Simulation summary

With r²SCAN, we obtain for Au<sub>2</sub>Mo<sub>3</sub>Si<sub>6</sub> (I4/mmm) an energy of formation of -0.2 eV per atom. Calculations on Al3GeSeS (P3m1) with r²SCAN yield an energy of formation of -0.5 eV per atom. Calculations on HfReO<sub>8</sub>As (P2<sub>1</sub>/m) with r²SCAN+rVV10 yield an energy of formation of -2.2 eV per atom. With r²SCAN+D4, we obtain for V<sub>2</sub>O<sub>5</sub> (C2/m) an energy of formation of -2.5 eV per atom. In experiments on V2O5 (Pmmn), the formation enthalpy is -1552 kJ/mol (298 K). Calculations on Ti4IrSe8 (P-3m1) with r²SCAN yield an energy of formation of -1.1 eV per atom. With r²SCAN, we obtain for Ca<sub>2</sub>SiS<sub>4</sub> (P2<sub>1</sub>) an energy of formation of -1.7 eV per atom. With r²SCAN+rVV10, we obtain for MgCaBaTe<sub>3</sub> (C2/m) an energy of formation of -1.7 eV per atom. Calculations on Zr<sub>2</sub>Hf<sub>4</sub>N<sub>5</sub> (C2/m) with PBEsol yield an energy of formation of -1.8 eV per atom. With r²SCAN+rVV10, we obtain for Sr2BeSb2 (P42/mcm) an energy of formation of -0.9 eV per atom. Calculations on NaLiLa6Co4Zn2B4 (No. 99) with r²SCAN+rVV10 yield an energy of formation of -0.3 eV per atom. With r²SCAN, we obtain for TaBi<sub>6</sub>O<sub>12</sub> (R-3) an energy of formation of -1.6 eV per atom. With HSE06, we obtain for N<sub>2</sub>H<sub>8</sub>MgRuF<sub>6</sub> (I4/m) an energy of formation of -1.5 eV per atom.